Computed values

formula & symmetry & method & result \\
\hline
BiSc4Te3 & Cmmm & r2SCAN+rVV10 & mean Bader charge on bismuth atoms -1.62 e; mean Bader charge on scandium atoms 1.52 e; mean Bader charge on tellurium atoms -1.49 e \\
Sc$_6$MgCo$_2$ intermetallic & Immm & r²SCAN & mean Bader charge on scandium atoms 1.04 e; mean Bader charge on magnesium atoms -0.94 e; mean Bader charge on cobalt atoms -2.65 e \\
InVBr$_3$ (indium vanadium bromide) & Pnma & r2SCAN+U+rVV10 & mean Bader charge on indium atoms 0.74 e; mean Bader charge on vanadium atoms 1.35 e; mean Bader charge on bromine atoms -0.70 e \\
Na$_2$PdIn$_2$O$_6$ (sodium palladium indium oxide) & C2/m & r²SCAN & mean Bader charge on sodium atoms 0.88 e; mean Bader charge on palladium atoms 1.44 e; mean Bader charge on indium atoms 1.89 e; mean Bader charge on oxygen atoms -1.16 e \\
Mn$_{13}$FeSi$_2$O$_{22}$ & P$\bar{3}$m1 & r2SCAN+U & mean Bader charge on manganese atoms 1.69 e; mean Bader charge on iron atoms 1.89 e; mean Bader charge on silicon atoms 3.31 e; mean Bader charge on oxygen atoms -1.38 e \\
zinc blende GaAs & F$\bar{4}$3m & r²SCAN & mean Bader charge on gallium atoms 0.76 e; mean Bader charge on arsenic atoms -0.76 e \\
ordered Zn$_4$As$_{2.5}$P$_{0.5}$ & F$\bar{4}$3m & r²SCAN & mean Bader charge on zinc atoms 0.61 e; mean Bader charge on arsenic atoms -0.80 e; mean Bader charge on phosphorus atoms -0.83 e \\
AgCu$_3$O$_4$ (silver copper oxide) & P4$_2$/m & r2SCAN+U & mean Bader charge on silver atoms 0.84 e; mean Bader charge on copper atoms 1.13 e; mean Bader charge on oxygen atoms -1.06 e \\